DFT results

We ran PBEsol on a (001)-oriented AgAsO<sub>2</sub> surface (space group C2, #5) (film 18.9 angstroms in thickness) and found that its ionization potential is 5.18 eV.
We ran PET-MAD-S 1.6 (machine-learned potential) on the (11-20) surface of WTi3C4 (space group R-3m) (4.6 Å film) and found that its surface energy is 3.78 J/m2.
We ran HSEsol on the point defect V<sub>Zn</sub><sup>0</sup> in ordered Mg<sub>0.6</sub>Zn<sub>0.4</sub>O (space group C2/m, #12) (30-atom simulation cell) and found that its calculated widest gap near the Fermi level is 3.550 eV, its calculated gap between filled and empty levels is 0.313 eV, its net spin moment of the cell is 2 μB and its largest spin moment on one atom is 0.404 μB.
When a (001)-oriented NaCl-type YbTe surface (film 15.6 angstroms in thickness) is calculated with PBEsol, the work function is 3.19 eV.
We ran PBE on the point defect Sn<sub>Y</sub> in YF<sub>3</sub> (space group Pm-3m, #221) (1 of 8 replaced) and found that its net spin moment of the cell is 0.927 μB and its largest spin moment on one atom is 0.421 μB.
When a (010)-oriented Mg<sub>2</sub>SnO<sub>4</sub> surface (space group Pbam, #55) (film 4.9 angstroms in thickness) is calculated with PBEsol, the ionization potential is 6.23 eV.
We ran PBE on a (100)-oriented ordered Hf<sub>0.5</sub>Zr<sub>0.5</sub>O<sub>2</sub> surface (space group Pmmn, #59) (film 5.4 angstroms in thickness) and found that its ionization potential is 4.95 eV.
When Fe substituting for Mo in 2H-MoS2 (space group P63/mmc) (1 in 8) is calculated with PBE+D3(BJ), the net spin moment of the cell is 2.007 μB and the largest spin moment on one atom is 1.754 μB.
We ran LAK on a 2D sheet of Pb<sub>3</sub>SnO<sub>4</sub> (space group Pm, #6) (2L) and found that its calculated smallest direct gap is 1.805 eV.
We ran PBEsol on the point defect Bi<sub>Te</sub> in ordered CdSe<sub>0.5</sub>Te<sub>0.5</sub> (space group P3m1, #156) (1 of 9 replaced) and found that its lattice constant a is 4.428 Å, its lattice constant c is 7.364 Å, its mean distance from the doped site to its 4 nearest neighbours is 2.824 Å and its change in volume per atom is 0.299 %.
When the point defect Cu<sub>i</sub><sup>0</sup> in Se (space group P3<sub>1</sub>21, #152) (27-atom supercell, elemental reference states) is calculated with LDA, the formation energy is 1.24 eV.
When a 2D sheet of CdCl2-type NiCl<sub>2</sub> (2L) is calculated with PBE+D3(BJ), the electron affinity is 5.43 eV.
When TiMoS3Se (space group P3m1) is calculated with rSCAN (remark: doubtful), the density of states within about 0.4 eV of the Fermi level is 0.234 states/eV per atom.
We ran revTPSS on the point defect V<sub>Al</sub><sup>0</sup> in CdZnAl<sub>4</sub>O<sub>8</sub> (space group F-43m, #216) (28-atom simulation cell) and found that its net spin moment of the cell is 3 μB and its largest spin moment on one atom is 0.443 μB.
When Si3GeO8 (space group C2) is calculated with PBEsol (remark: doubtful: it includes the strain energy of another functional's geometry), the energy of mixing from SiO2 and GeO2 in the P41212 structure is 6.580 meV/atom.
We ran r²SCAN on a (010)-oriented TiWGa<sub>6</sub> surface (space group C2/m, #12) (film 9.5 angstroms in thickness) and found that its density of states within about 0.2 eV of the Fermi level is 0.540 states/eV per atom.
When Ti<sub>3</sub>Hf<sub>2</sub>C<sub>2</sub>N<sub>3</sub> (space group R3m, #160) is calculated with PBEsol, the lattice constant a is 3.100 Å and the lattice constant c is 37.71 Å.
We ran AM05 on a (0001)-oriented Ni<sub>2</sub>In<sub>3</sub> surface (space group P-3m1, #164) (film 15.7 angstroms in thickness) and found that its work function is 4.17 eV.
We ran SCAN on the point defect Ga<sub>Al</sub> in alpha-AlF<sub>3</sub> (1 of 8 replaced) (remark: doubtful: it includes the strain energy of another functional's geometry) and found that its substitution energy is 4.30 eV.
We ran PBEsol on a (010)-oriented NbWGeSi<sub>3</sub> surface (space group Amm2, #38) (film 6.9 angstroms in thickness) and found that its mean distance to the nearest neighbour is 2.575 Å, its distance between the film's outermost nuclei is 5.146 Å and its shortest distance between two atoms is 2.466 Å.
When the (10-10) surface of Re2N (space group P63/mmc) (7.4 Å film) is calculated with PBE (remark: doubtful: it includes the strain energy of another functional's geometry), the surface energy is 2.82 J/m2.
We ran PBEsol on a (010)-oriented PtNiCu<sub>2</sub> surface (space group C2/m, #12) (film 3.9 angstroms in thickness) and found that its surface energy is 2.30 J/m2.
When a (010)-oriented SnGeSb<sub>2</sub>Te<sub>5</sub> surface (space group Cm, #8) (film 6.2 angstroms in thickness) is calculated with r²SCAN (remark: doubtful: it includes the strain energy of another functional's geometry), the surface energy is 0.11 J/m2.
When a (110)-oriented α-CsCl surface (film 8.6 angstroms in thickness) is calculated with PBEsol, the electron affinity is 1.04 eV.